Computed values

## one C atom filling a single Si vacancy in the top atomic layer of the Si-terminated (021) facet of ZrSi2, axes c < a < b
r²SCAN+rVV10 on rescaled rev-vdW-DF2 geometries results
remark: the same calculation in rev-vdW-DF2 missed its lab check on pure metals
substitutional incorporation energy (C supplied by gaseous CH4 minus 2 H2, displaced Si going to crystalline Si): 2.36 eV
seg. energy (ref. like site at depth 5.6 Å, negative favors this site): -0.72 eV

## I in place of one Co atom 3.8 Å below the Si-terminated CoSi2(111) surface
rev-vdW-DF2 results
remark: this method missed its lab check on pure metals; the thin clean slab is slightly more stable with its upper planes slid
ΔE_sub for μ(I) = E(HI gas) − ½ E(H2 gas) and μ(Co) = E(FM solid Co): 4.54 eV

## Si-terminated TaSi2(10-12) surface with one Si atom at 0.4 Å depth replaced by B, structural relaxation displaces boron from the site
RPBE on rescaled rev-vdW-DF2 geometries results
remark: the same calculation in rev-vdW-DF2 missed its lab check on pure metals
energy change on replacing one silicon atom with boron drawn from gaseous BH3 less 3/2 H2, the removed atom going to solid silicon: 0.14 eV
seg. energy (ref. like site at depth 4.2 Å, negative favors this site): -0.53 eV

## single Ga_Mo defect on a site 4.0 Å under the stepped (321) surface of Mo
r²SCAN+rVV10 on rescaled rev-vdW-DF2 geometries results
remark: the same calculation in rev-vdW-DF2 missed its lab check on pure metals
energy change on replacing one molybdenum atom with gallium drawn from gaseous GaH3 less 3/2 H2, the removed atom going to solid molybdenum: -1.67 eV

## Br in place of one Si atom 2.7 Å below the Si-terminated hexagonal MoSi2(10-11) surface
rev-vdW-DF2 results
remark: this method missed its lab check on pure metals; metastable, as a structure with a displaced host atom lies lower
Br_Si defect formation energy with chemical potentials fixed by gas-phase HBr minus ½ H2 for Br and the elemental solid for Si: 3.45 eV
seg. energy (ref. like site at depth 4.5 Å, negative favors this site): -0.60 eV

## Ru/Si-terminated RuSi(110) (CsCl structure) with one Si atom at a depth of 4.2 Å replaced by S
BEEF-vdW on rescaled rev-vdW-DF2 geometries results
remark: the same calculation in rev-vdW-DF2 missed its lab check on pure metals
formation energy of substitutional S on the Si site relative to H2S(g) − H2(g) and Si(s): 2.24 eV

## Ru-doped Cu(110) (one substitutional dopant, site 2.5 Å below the surface)
BEEF-vdW on rescaled rev-vdW-DF2 geometries results
remark: the same calculation in rev-vdW-DF2 missed its lab check on pure metals
energy to replace one copper atom with ruthenium using the elemental solids as reservoirs: 1.06 eV
seg. energy (ref. like site at depth 3.7 Å, negative favors this site): 0.20 eV

## Ru in place of one Ni atom 4.0 Å below the ferromagnetic Ni(111) surface
BEEF-vdW on rescaled rev-vdW-DF2 geometries results
remark: the same calculation in rev-vdW-DF2 missed its lab check on pure metals
ΔE for host + Ru(s) → host with Ru replacing one Ni + Ni(s, ferromagnetic): 0.45 eV

## P in place of one Si atom 3.1 Å below the Ni-terminated δ-Ni2Si(100) surface, axes b < a < c
r²SCAN+rVV10 on rescaled rev-vdW-DF2 geometries results
remark: the same calculation in rev-vdW-DF2 missed its lab check on pure metals; the clean slab may be magnetic
energy change on replacing one silicon atom with phosphorus drawn from gaseous PH3 less 3/2 H2, the removed atom going to solid silicon: 0.03 eV

## substitutional I at the Ir site 4.4 Å below the Al/Ir-terminated IrAl(110) surface
rev-vdW-DF2 results
remark: this method missed its lab check on pure metals
I_Ir defect formation energy with chemical potentials fixed by gas-phase HI minus ½ H2 for I and the elemental solid for Ir: 6.70 eV

## Si-doped Pd(100) (one substitutional dopant, site 1.9 Å below the surface)
r²SCAN+rVV10 on rescaled rev-vdW-DF2 geometries results
remark: the same calculation in rev-vdW-DF2 missed its lab check on pure metals
energy to replace one palladium atom with silicon using the elemental solids as reservoirs: -2.12 eV
seg. energy (ref. like site at depth 3.9 Å, negative favors this site): -0.07 eV

## one O atom filling a single Ti vacancy 1.8 Å beneath the Si-terminated (111) facet of TiSi2 (C54), off-site relaxation of O, indices for a cell with a < b < c
RPBE on rescaled rev-vdW-DF2 geometries results
remark: the same calculation in rev-vdW-DF2 missed its lab check on pure metals; the clean surface is partly reconstructed; metastable, as the impurity lies over 1 eV lower away from the site
formation energy of substitutional O on the Ti site relative to H2O(g) − H2(g) and Ti(s): 3.48 eV
seg. energy (ref. like site at depth 4.7 Å, negative favors this site): -0.32 eV

## Cu in place of one Mo atom 2.4 Å below the Si-terminated Mo3Si(110) surface
BEEF-vdW on rescaled rev-vdW-DF2 geometries results
remark: the same calculation in rev-vdW-DF2 missed its lab check on pure metals
energy to replace one molybdenum atom with copper using the elemental solids as reservoirs: 1.38 eV
seg. energy (ref. like site at depth 4.1 Å, negative favors this site): -0.37 eV

## Pt on W's site in amorphous W2N, mean over sites
PBEsol on r²SCAN geometries results
remark: not checked against measurements; a learned potential made the glass
E_sub (vs. bulk Pt and bulk W): -0.46 eV

## Zn in place of one Si atom 4.9 Å below the Ni/Si-terminated NiSi(111) surface, axes b < a < c
rev-vdW-DF2 results
remark: this method missed its lab check on pure metals
energy to replace one silicon atom with zinc using the elemental solids as reservoirs: 0.66 eV

## B_Al in NiAl(110) (Al/Ni-terminated, site depth 2.1 Å)
rev-vdW-DF2 results
remark: this method missed its lab check on pure metals
energy change on replacing one aluminum atom with boron drawn from gaseous BH3 less 3/2 H2, the removed atom going to solid aluminum: 0.74 eV
seg. energy (ref. like site at depth 4.2 Å, negative favors this site): -0.29 eV

## substitutional O atom in the top layer of Rh(100), structural relaxation displaces oxygen from the site
rev-vdW-DF2 results
remark: this method missed its lab check on pure metals
formation energy of substitutional O on the Rh site relative to H2O(g) − H2(g) and Rh(s): 0.75 eV
seg. energy (ref. like site at depth 3.7 Å, negative favors this site): -2.97 eV

## Ni-doped W(110) (one substitutional dopant, site 2.2 Å below the surface)
r²SCAN+rVV10 on rescaled rev-vdW-DF2 geometries results
remark: the same calculation in rev-vdW-DF2 missed its lab check on pure metals
substitutional formation energy referenced to ferromagnetic solid Ni and to solid W: 1.15 eV
seg. energy (ref. like site at depth 4.4 Å, negative favors this site): -0.13 eV

## B_Nb defect 1.2 Å beneath the Si-terminated (10-12) surface of NbSi2, structural relaxation displaces boron from the site
RPBE on rescaled rev-vdW-DF2 geometries results
remark: the same calculation in rev-vdW-DF2 missed its lab check on pure metals; metastable, as the impurity lies lower away from the site
energy change on replacing one niobium atom with boron drawn from gaseous BH3 less 3/2 H2, the removed atom going to solid niobium: 2.50 eV

## S in place of one Ru atom 3.0 Å below the Ru(10-10) surface
rev-vdW-DF2 results
remark: this method missed its lab check on pure metals
formation energy of substitutional S on the Ru site relative to H2S(g) − H2(g) and Ru(s): 1.85 eV
seg. energy (ref. like site at depth 4.6 Å, negative favors this site): -0.01 eV

## Ti in place of one Pt atom 1.0 Å below the Si-terminated PtSi(011) surface, axes b < a < c
rev-vdW-DF2 results
remark: this method missed its lab check on pure metals
energy to replace one platinum atom with titanium using the elemental solids as reservoirs: 0.55 eV
seg. energy (ref. like site at depth 4.0 Å, negative favors this site): 0.31 eV

## Ru on Zr's site in amorphous Ni50Zr50, mean over sites
PBEsol on r²SCAN geometries results
remark: not checked against measurements; a learned potential made the glass; only 2 sites gave a value
E_sub (vs. bulk Ru and bulk Zr): 0.13 eV

## single Zn_Al defect in the first atomic layer of CoAl(110) (Al/Co termination)
r²SCAN+rVV10 on rescaled rev-vdW-DF2 geometries results
remark: the same calculation in rev-vdW-DF2 missed its lab check on pure metals; the slab may have a lower magnetic state
energy to replace one aluminum atom with zinc using the elemental solids as reservoirs: 1.07 eV
seg. energy (ref. like site at depth 4.1 Å, negative favors this site): -0.21 eV

## single I-for-Rh substitution 0.5 Å deep in Si-terminated RhSi(011) (MnP prototype), iodine atom shifts off its nominal site on relaxing, crystal axes b < a < c
BEEF-vdW on rescaled rev-vdW-DF2 geometries results
remark: the same calculation in rev-vdW-DF2 missed its lab check on pure metals
I_Rh defect formation energy with chemical potentials fixed by gas-phase HI minus ½ H2 for I and the elemental solid for Rh: 0.80 eV

## Al-terminated Al3Ta(110) surface with one Al atom at 5.3 Å depth replaced by B
r²SCAN+rVV10 on rescaled rev-vdW-DF2 geometries results
remark: the same calculation in rev-vdW-DF2 missed its lab check on pure metals
energy change on replacing one aluminum atom with boron drawn from gaseous BH3 less 3/2 H2, the removed atom going to solid aluminum: 1.35 eV

## Rh on Ti's site in amorphous Ru50Ti50, mean over sites
RPBE on r²SCAN geometries results
remark: not checked against measurements; a learned potential made the glass; only 1 site gave a value
E_sub (vs. bulk Rh and bulk Ti): 0.31 eV

## H_Ru defect 4.3 Å beneath the Al-terminated (100) surface of RuAl, H sits at the side of the vacancy, whose formation is included
RPBE on rescaled rev-vdW-DF2 geometries results
remark: the same calculation in rev-vdW-DF2 missed its lab check on pure metals
substitution energy (H taken from gaseous ½ H2, Ru returned to solid Ru): 1.49 eV

## substitutional As at the Si site 0.6 Å below the Co/Si-terminated CoSi(100) surface
RPBE on rescaled rev-vdW-DF2 geometries results
remark: the same calculation in rev-vdW-DF2 missed its lab check on pure metals; the clean slab may be magnetic
energy change on replacing one silicon atom with arsenic drawn from gaseous AsH3 less 3/2 H2, the removed atom going to solid silicon: 0.22 eV

## Ge on Ta's site in amorphous Ru50Ta50, mean over sites
r2SCAN results
remark: not checked against measurements; a learned potential made the glass; only 2 sites gave a value
E_sub (vs. bulk Ge and bulk Ta): 0.25 eV

## substitutional Al on the Ti site in amorphous Ti35Al15N50, site average
r2SCAN results
remark: not checked against measurements; a learned potential made the glass
E_sub (vs. bulk Al and bulk Ti): 1.07 eV

## substitutional K on the W site in amorphous W2N, site average
PBEsol on r²SCAN geometries results
remark: not checked against measurements; a learned potential made the glass; the glass settled further at some sites
E_sub (vs. bulk K and bulk W): 5.11 eV

## Al_Ir defect 3.5 Å beneath the Si-terminated (011) surface of IrSi, lattice parameters b < a < c
rev-vdW-DF2 results
remark: this method missed its lab check on pure metals; a whole plane shifted sideways, so it may depend on the slab's size
energy to replace one iridium atom with aluminum using the elemental solids as reservoirs: 0.28 eV